Calculated properties

Compound	Space group	Case	Functional	Remark	Result	experiment
Ni3Nb7O20	Cmmm	-	DFT (r2SCAN)	-	theoretical density 5.60 g cm⁻³; formation energy ΔEcp relative to the most competing phases 39 meV/atom; atomization energy per atom 6.41 eV atom⁻¹; electronic density of states at the Fermi level N(EF) 0.20 per eV per atom	-
Tl₃ZnCl₅(101) surface	No. 140	-	r²SCAN+rVV10	-	surface energy 0.3 J m⁻²	-
Pt19Ag6Au5B4	Pm	(001) surface, slab: large	RPBE	-	C adsorption energy (RPBE) 3.75 eV; ΔE_ads(CH₃) at the RPBE level 0.74 eV; C adsorption energy minus CH₃ adsorption energy (RPBE) 3.01 eV	-
CaSnSe₂(101) surface	No. 141	-	r²SCAN+rVV10	-	surface energy 0.5 J m⁻²	-
BaCu2ThS4	C2/m	-	DFT (r2SCAN)	-	volume 24 Å3/atom	-
Ba₂MgAu₃	No. 59	-	DFT (r2SCAN)	-	theoretical density 8.49 g cm⁻³; formation energy ΔEcp relative to the most competing phases 10 meV/atom; atomization energy per atom 3.41 eV atom⁻¹; electronic density of states at the Fermi level N(EF) 0.60 per eV per atom	-
BeTe	No. 216	-	hybrid DFT (HSE06)	-	computed band gap Eg 2.7 eV	band gap 2.8 eV (indirect)
LaPt12	I4/mmm	(321) surface	DFT (r2SCAN)	-	surface energy 1.6 J m⁻²	-
TiBeSi	P63/mmc	-	DFT (r2SCAN)	-	ΔHf -0.6 eV atom⁻¹	-
Li₃Ti₃Ta₅Ir₈Si₈(100) surface	No. 38	-	DFT (r2SCAN)	-	surface energy 2.5 J m⁻²	-
LaCo₃Ga₄(112) surface	No. 123	-	DFT (r2SCAN)	-	surface energy 1.3 J m⁻²	-
SrLaAlTiO₆	No. 146	-	DFT (r2SCAN)	-	theoretical density 5.80 g cm⁻³; formation energy ΔEcp relative to the most competing phases 8 meV/atom; atomization energy per atom 6.63 eV atom⁻¹	-
LiIrO₄	No. 65	-	DFT (r2SCAN)	-	total magnetic moment per atom 0.0 μB per atom	-
Cs₂AlAsS(010) surface	No. 55	-	HSE06, as a correction to r²SCAN+rVV10	about 0.7 eV less on a face of like energy	IP_HSE06 2.24 eV; electron affinity χ of the lowest-energy surface calculated with HSE06 -0.14 eV	-
LaSmO3	P-3m1	-	r²SCANh	-	volume 15 Å3/atom	-
CeGd3O6	Ia-3	-	DFT (r2SCAN)	the magnetic order is undecided	largest atomic magnetic moment 6.86 μB; magnetization 0.07 T; energy advantage of parallel spin alignment over the best alternative arrangement -2 meV per magnetic atom	-
Sc2MgCo2	P4/mbm	-	DFT (r2SCAN)	-	bulk modulus K 77 GPa	-
V₂O₅	No. 62	-	r²SCAN+D4	-	total magnetic moment per atom 0.0 μB per atom	-
Cs2CaHgF6	Fm-3m	-	r²SCAN+rVV10	-	computed band gap Eg 4.1 eV	-
Al6C5	P-3m1	-	DFT (r2SCAN)	-	theoretical density 2.99 g cm⁻³; formation energy ΔEcp relative to the most competing phases 191 meV/atom; atomization energy per atom 5.44 eV atom⁻¹	-
TbS₂	No. 14	-	hybrid DFT (HSE06)	4f levels left out	computed band gap Eg 1.0 eV	-
W₃SbSe₅	No. 8	-	r²SCAN+rVV10	the magnetic order is undecided	largest atomic magnetic moment 0.16 μB; magnetization 0.01 T; absolute spin polarisation at the Fermi level 25 %; energy advantage of parallel spin alignment over the best alternative arrangement 0.0 meV per magnetic atom	-
K₃Al₅Te₈	No. 5	-	r²SCAN+rVV10	-	formation energy ΔEcp relative to the most competing phases 70 meV/atom	-
AlAsO₄	No. 148	-	G0W0 from r²SCAN	-	computed fundamental band gap from G₀W₀ 5.38 eV	-
NiSi₄B₂₈As₃₀	No. 160	-	DFT (r2SCAN)	-	ΔHf -0.1 eV atom⁻¹	-
Mn₂AlO₆	No. 65	-	DFT (r2SCAN)	-	ΔHf -2.2 eV atom⁻¹	-
RbYMnTe₃	No. 63	-	hybrid DFT (HSE06)	-	computed band gap Eg 2.2 eV	-
AcRuGe₃(100) surface	No. 223	same orientation, cut at a different position	DFT (r2SCAN)	-	surface energy 1.0 J m⁻²	-
ZnAu2O4	Fddd	-	DFT (r2SCAN)	-	volume 14 Å3/atom	-
MgCd3Te4	Pmn21	-	DFT (r2SCAN)	-	bulk modulus K 39 GPa	-
CaSb2O4	C2/m	-	DFT (r2SCAN)	-	modulus of rigidity (G) 16 GPa; Young's modulus of elasticity 39 GPa	-
ordered In₀.₂₅Al₀.₇₅S	No. 194	-	r²SCAN+rVV10	-	total magnetic moment per atom 0.0 μB per atom	-